{"compound": "Hg2Zn2Se3S", "space_group": "Pc", "method": "DD-r2SCANH with spin-orbit coupling", "calculated energy band gap [eV]": 1.28}
{"compound": "Ba2CaB2N4", "space_group": "Cmmm", "method": "r2SCAN+rVV10", "calculated energy band gap [eV]": 2.10}
{"compound": "Ba3Ge2Bi3(OH)3", "space_group": "C2/m", "method": "HSE06", "calculated lowest direct bandgap [eV]": 0.27}
{"compound": "sodium cuprate(III)", "space_group": "C2/m", "system": "(100) surface", "method": "r2SCAN+U+rVV10", "surface energy σ [J/m^2]": 0.48}
{"compound": "W24N47Cl", "space_group": "C2", "system": "(11-1) surface", "method": "r²SCAN", "remark": "may be polar", "surface energy σ [J/m^2]": 1.54}
{"compound": "Mg17OsS18 (magnesium osmium sulfide)", "space_group": "P4/mmm", "method": "r2SCAN+rVV10", "modulus of rigidity [GPa]": 59, "tensile modulus [GPa]": 143}
{"compound": "CaMgBe4N4 (calcium magnesium beryllium nitride)", "space_group": "P-3m1", "method": "r²SCAN", "cell volume per atom [A^3/atom]": 8.3}
{"compound": "Fe2Al2N (iron aluminum nitride)", "space_group": "P-4m2", "system": "(100) surface", "method": "r²SCAN", "surface energy σ [J/m^2]": 1.57}
{"compound": "CaBe2N2 (calcium beryllium nitride)", "space_group": "I4/mcm", "method": "r²SCAN", "bulk elastic modulus [GPa]": 121}
{"compound": "InO(NO3)", "space_group": "P21/c", "method": "rev-vdW-DF2", "theoretical density [g cm⁻³]": 4.01, "decomposition energy (negative if stable) [meV per atom]": 30}
{"compound": "Hg5TeS4", "space_group": "I-4", "method": "r2SCAN+rVV10", "bulk elastic modulus [GPa]": 56}
{"compound": "Ti3VO6 (titanium vanadium oxide)", "space_group": "Cc", "system": "neutral O vacancy (Vac_O)", "method": "r²SCAN", "change in net spin moment caused by a single vacancy [μB]": 2}
{"compound": "Cd2NbSbO7", "space_group": "P4122", "method": "r²SCAN", "remark": "no self-trapped carrier was found", "electron self-trapping energy [eV]": 0.00}
{"compound": "SnGe2O5", "space_group": "Pbam", "method": "r²SCAN", "cell volume per atom [A^3/atom]": 11.6}
{"compound": "Hf2AlGe (hafnium aluminum germanide)", "space_group": "Amm2", "system": "(110) surface", "method": "PBEsol", "work function [eV]": 4.42}
{"compound": "AgGeTeO6", "space_group": "C2", "method": "r²SCAN", "net spin moment [μB per atom]": 0.00}